{"compound": "Ca3In", "space_group": "P63/mmc", "method": "DFT (r2SCAN)", "unsigned quadrupole coupling constant (QCC) of In [MHz]": 90.6, "highest ν_NQR(In) [MHz]": 15.1}
{"compound": "Sr3Al2ZrO8", "space_group": "P-3m1", "method": "DFT (r2SCAN)", "unsigned quadrupole coupling constant (QCC) of Zr [MHz]": 16.9, "highest ν_NQR(Zr) [MHz]": 5.07}
{"compound": "CoCrTeO6", "space_group": "P-31c", "method": "r2SCAN+U", "unsigned quadrupole coupling constant (QCC) of Cr [MHz]": 25.6, "highest ν_NQR(Cr) [MHz]": 12.8, "V_zz at the Te nucleus [×10²¹ V/m²]": 4.01, "EFG asymmetry parameter η at the Te site": 0.00, "V_zz at the O nucleus [×10²¹ V/m²]": 8.86, "EFG asymmetry parameter η at the O site": 0.86}
{"compound": "KNaCuBr3", "space_group": "P21/m", "method": "r2SCAN+rVV10", "unsigned quadrupole coupling constant (QCC) of Na [MHz]": 0.415, "highest ν_NQR(Na) [MHz]": 0.211, "V_zz at the Cu nucleus [×10²¹ V/m²]": -1.96, "EFG asymmetry parameter η at the Cu site": 0.36, "unsigned quadrupole coupling constant (QCC) of Cu [MHz]": 10.4, "highest ν_NQR(Cu) [MHz]": 5.32}
{"compound": "Sr2Pd3ZnAs4", "space_group": "P-4m2", "method": "DFT (r2SCAN)", "unsigned quadrupole coupling constant (QCC) of Zn [MHz]": 0.168, "highest ν_NQR(Zn) [MHz]": 0.050}
{"compound": "CuHgInTe3", "space_group": "Cm", "method": "r2SCAN+rVV10", "unsigned quadrupole coupling constant (QCC) of In [MHz]": 84.2, "highest ν_NQR(In) [MHz]": 13.3}
{"compound": "Rb3InTh2Te6", "space_group": "C2/m", "method": "r2SCAN+rVV10", "unsigned quadrupole coupling constant (QCC) of Th [MHz]": 737, "highest ν_NQR(Th) [MHz]": 198}
{"compound": "Ir2VIn", "space_group": "P4/mmm", "method": "DFT (r2SCAN)", "unsigned quadrupole coupling constant (QCC) of In [MHz]": 102, "highest ν_NQR(In) [MHz]": 17.1}
{"compound": "V2Co2Ir2ZnAl", "space_group": "P-4m2", "method": "DFT (r2SCAN)", "unsigned quadrupole coupling constant (QCC) of Zn [MHz]": 0.538, "highest ν_NQR(Zn) [MHz]": 0.161, "V_zz at the Al nucleus [×10²¹ V/m²]": -0.06, "EFG asymmetry parameter η at the Al site": 0.00, "unsigned quadrupole coupling constant (QCC) of Al [MHz]": 0.209, "highest ν_NQR(Al) [MHz]": 0.063}
{"compound": "Na3MnZr2Se6", "space_group": "C2/m", "method": "DFT (r2SCAN)", "unsigned quadrupole coupling constant (QCC) of Zr [MHz]": 5.10, "highest ν_NQR(Zr) [MHz]": 1.53}
{"compound": "NaMgRuCl6", "space_group": "P-31c", "method": "DFT (r2SCAN)", "unsigned quadrupole coupling constant (QCC) of Mg [MHz]": 1.49, "highest ν_NQR(Mg) [MHz]": 0.446, "V_zz at the Ru nucleus [×10²¹ V/m²]": 18.3, "EFG asymmetry parameter η at the Ru site": 0.03, "unsigned quadrupole coupling constant (QCC) of Ru [MHz]": 204, "highest ν_NQR(Ru) [MHz]": 61.1}
{"compound": "ZrTiAl", "space_group": "Cmcm", "method": "DFT (r2SCAN)", "unsigned quadrupole coupling constant (QCC) of Ti [MHz]": 10.5, "highest ν_NQR(Ti) [MHz]": 2.21, "V_zz at the Al nucleus [×10²¹ V/m²]": 2.22, "EFG asymmetry parameter η at the Al site": 0.43, "unsigned quadrupole coupling constant (QCC) of Al [MHz]": 7.87, "highest ν_NQR(Al) [MHz]": 2.28}
{"compound": "Sc2Pd2Ag", "space_group": "C2/c", "method": "DFT (r2SCAN)", "unsigned quadrupole coupling constant (QCC) of Pd [MHz]": 182, "highest ν_NQR(Pd) [MHz]": 49.9, "V_zz at the Ag nucleus [×10²¹ V/m²]": 6.18, "EFG asymmetry parameter η at the Ag site": 0.98}
{"compound": "Pd4Pt5Al4", "space_group": "I4/m", "method": "DFT (r2SCAN)", "unsigned quadrupole coupling constant (QCC) of Al [MHz]": 4.69, "highest ν_NQR(Al) [MHz]": 1.37}
{"compound": "C12H20Cl2CuN4O12", "space_group": "P-1", "method": "r2SCAN+rVV10", "unsigned quadrupole coupling constant (QCC) of Cl [MHz]": 1.50, "highest ν_NQR(Cl) [MHz]": 0.755}
{"compound": "Ni2ZnGa4", "space_group": "R-3m", "method": "DFT (r2SCAN)", "unsigned quadrupole coupling constant (QCC) of Zn [MHz]": 33.1, "highest ν_NQR(Zn) [MHz]": 9.92}
{"compound": "Sc9MgIn2", "space_group": "P4/mmm", "method": "DFT (r2SCAN)", "unsigned quadrupole coupling constant (QCC) of In [MHz]": 15.4, "highest ν_NQR(In) [MHz]": 2.57}
{"compound": "CsCeMnO3", "space_group": "Cmcm", "method": "r2SCAN+U", "unsigned quadrupole coupling constant (QCC) of Mn [MHz]": 69.4, "highest ν_NQR(Mn) [MHz]": 19.2}
{"compound": "TaPd6Cu", "space_group": "P4/mmm", "method": "DFT (r2SCAN)", "unsigned quadrupole coupling constant (QCC) of Cu [MHz]": 3.71, "highest ν_NQR(Cu) [MHz]": 1.85}
{"compound": "dipotassium magnesium dicarbonate (K2Mg(CO3)2)", "space_group": "R-3m", "method": "DFT (r2SCAN)", "unsigned quadrupole coupling constant (QCC) of O [MHz]": 8.17, "highest ν_NQR(O) [MHz]": 2.18}
{"compound": "HfZrRu", "space_group": "I4mm", "method": "DFT (r2SCAN)", "unsigned quadrupole coupling constant (QCC) of Zr [MHz]": 11.0, "highest ν_NQR(Zr) [MHz]": 3.29, "V_zz at the Ru nucleus [×10²¹ V/m²]": -0.17, "EFG asymmetry parameter η at the Ru site": 0.00, "unsigned quadrupole coupling constant (QCC) of Ru [MHz]": 1.85, "highest ν_NQR(Ru) [MHz]": 0.556}
{"compound": "HfSbAs", "space_group": "P4/nmm", "method": "DFT (r2SCAN)", "unsigned quadrupole coupling constant (QCC) of Sb [MHz]": 79.5, "highest ν_NQR(Sb) [MHz]": 23.8, "V_zz at the As nucleus [×10²¹ V/m²]": -20.6, "EFG asymmetry parameter η at the As site": 0.00, "unsigned quadrupole coupling constant (QCC) of As [MHz]": 155, "highest ν_NQR(As) [MHz]": 77.4}
{"compound": "CaZrCu4Al2", "space_group": "P-6m2", "method": "DFT (r2SCAN)", "unsigned quadrupole coupling constant (QCC) of Zr [MHz]": 16.9, "highest ν_NQR(Zr) [MHz]": 5.07, "V_zz at the Al nucleus [×10²¹ V/m²]": 3.80, "EFG asymmetry parameter η at the Al site": 0.00, "unsigned quadrupole coupling constant (QCC) of Al [MHz]": 13.5, "highest ν_NQR(Al) [MHz]": 4.04}
{"compound": "BaLaCo4P4", "space_group": "P4/mmm", "method": "DFT (r2SCAN)", "unsigned quadrupole coupling constant (QCC) of La [MHz]": 13.3, "highest ν_NQR(La) [MHz]": 2.85, "V_zz at the Co nucleus [×10²¹ V/m²]": -1.38, "EFG asymmetry parameter η at the Co site": 0.20, "unsigned quadrupole coupling constant (QCC) of Co [MHz]": 14.1, "highest ν_NQR(Co) [MHz]": 3.00}
{"compound": "BaRhBiSb", "space_group": "P4/nmm", "method": "r2SCAN+rVV10", "unsigned quadrupole coupling constant (QCC) of Sb [MHz]": 30.5, "highest ν_NQR(Sb) [MHz]": 9.16}
{"compound": "sodium hyperoxide (NaO2)", "space_group": "Pbca", "method": "DFT (r2SCAN)", "unsigned quadrupole coupling constant (QCC) of O [MHz]": 14.5, "highest ν_NQR(O) [MHz]": 3.83}
{"compound": "MoMn2PtN", "space_group": "P4/mmm", "method": "DFT (r2SCAN)", "unsigned quadrupole coupling constant (QCC) of Mn [MHz]": 41.6, "highest ν_NQR(Mn) [MHz]": 11.2, "V_zz at the N nucleus [×10²¹ V/m²]": -2.37, "EFG asymmetry parameter η at the N site": 0.00, "unsigned quadrupole coupling constant (QCC) of N [MHz]": 1.17, "highest ν_NQR(N) [MHz]": 0.880}
{"compound": "Ti2MnGa", "space_group": "P4/mmm", "method": "DFT (r2SCAN)", "unsigned quadrupole coupling constant (QCC) of Mn [MHz]": 24.2, "highest ν_NQR(Mn) [MHz]": 7.25, "V_zz at the Ga nucleus [×10²¹ V/m²]": -2.00, "EFG asymmetry parameter η at the Ga site": 0.00, "unsigned quadrupole coupling constant (QCC) of Ga [MHz]": 8.27, "highest ν_NQR(Ga) [MHz]": 4.13}
{"compound": "Ca2ScHfAs4", "space_group": "P2/m", "method": "DFT (r2SCAN)", "unsigned quadrupole coupling constant (QCC) of Hf [MHz]": 253, "highest ν_NQR(Hf) [MHz]": 50.1}
{"compound": "K2FeF5·H2O", "space_group": "C2/c", "method": "r2SCAN+U", "unsigned quadrupole coupling constant (QCC) of H [MHz]": 0.210, "highest ν_NQR(H) [MHz]": 0.165}
{"compound": "francisite-type YCu3O2(SeO3)2Cl", "method": "r2SCAN+U", "unsigned quadrupole coupling constant (QCC) of Cl [MHz]": 10.0, "highest ν_NQR(Cl) [MHz]": 5.01}
{"compound": "CaCu2In3", "space_group": "P6/mmm", "method": "DFT (r2SCAN)", "unsigned quadrupole coupling constant (QCC) of Cu [MHz]": 2.85, "highest ν_NQR(Cu) [MHz]": 1.42, "V_zz at the In nucleus [×10²¹ V/m²]": -8.14, "EFG asymmetry parameter η at the In site": 0.07, "unsigned quadrupole coupling constant (QCC) of In [MHz]": 152, "highest ν_NQR(In) [MHz]": 25.3}